At the rev-vdW-DF2//r2SCAN+rVV10 level, dicobalt hexacarbonyl tert-butylacetylene adsorbed on a full inhibitor layer of (dimethylamino)trimethylsilane (bound by SiMe3(NMe2) + H* → SiC3H9* + C2H7N; 2.8 per nm²) on OH-terminated amorphous SiO₂ (4.1 OH nm⁻²) (1.45 nm² surface unit cell) (remark: not checked against measurements; one patch of a glass that a learned potential made; the slab has a lower form) shows an E_ads of the molecule (negative = bound) of -0.55 eV.